First-principles data

crystal; space group; method; remark; energy of mixing ΔE_mix (reference states: In3Al3P5Bi and In3Ga3P5Bi, both in space group Cm) [meV/atom]
In3Al2GaP5Bi; Cm, No. 8; r2SCAN+SOC; doubtful: it includes the strain energy of another functional's geometry; 1.454